Formula & Space group & Case & Theory & Remark & Result & lab value \\
\hline
GaS & I4/mcm & - & LDA & - & E_f -0.56 eV atom⁻¹ & GaS (P63/mmc): formation enthalpy -50 kcal/mol (298 K) \\
CaMo6Te6 & P-6 & neutral Mo interstitial, 26-atom cell, from the pure elements & PBEsol & doubtful & defect formation energy 3.73 eV & - \\
Ir2ZnGa & P4/mmm, tetragonal & neutral O in an interstitial position (O_{i}), 32-atom cell, μ_i = μ_i(pure element) & HSE06 & doubtful: it includes the strain energy of another functional's geometry & defect formation energy 2.20 eV & - \\
Ta2N & P-31m & B substituting for N (site 2 of 2), 1 in 9 & PBEsol & - & substitution energy E_sub 1.54 eV & - \\
Ga2AlN2P & P63mc, hexagonal & - & MS0 & - & near-Fermi-level density of states (DOS, window half-width ≈ 0.4 eV) 0.042 states/eV per atom & - \\
ordered InAs0.375Sb0.625 & Cm, monoclinic & - & r²SCAN & - & unit cell dimension a 7.826 angstrom; lattice parameter b 4.521 angstrom; unit-cell edge length c 29.67 angstrom & - \\
MgScHfFe & P4mm & (110) surface, 8.6 Å film & HSE06 & - & near-Fermi-level density of states (DOS, window half-width ≈ 0.2 eV) 0.446 states/eV per atom & - \\
YPd5Sn & P4/mmm, tetragonal & substitutional Sc impurity at the Y site (Sc_{Y}), x_Sc = 12.5% & PBEsol & - & near-Fermi-level density of states (DOS, window half-width ≈ 0.4 eV) 0.224 states/eV per atom & - \\
ScAsSe (001) surface & Pnma, orthorhombic & thickness t = 18.1 Å & HISS & - & E_vac − E_CBM 4.53 eV & - \\
TiTaW2 & P-3m1 & neutral W vacancy (next to 4 Ta, 3 Ti and 1 W), 36-atom cell & HSE06 & - & near-Fermi-level density of states (DOS, window half-width ≈ 0.4 eV) 0.837 states/eV per atom & - \\
AgCuIn2Sn2S8 & Imm2, orthorhombic & neutral S vacancy (V_{S}) (next to 1 Cu, 2 In and 1 Sn), 28-atom cell, μ_i = μ_i(pure element) & r²SCAN & doubtful: it includes the strain energy of another functional's geometry & defect formation energy 2.28 eV & - \\
CaScAu4 & - & (110) film, about 10 Å thick, with Pd for the outermost Au & HISS & - & electron work function 3.27 eV & - \\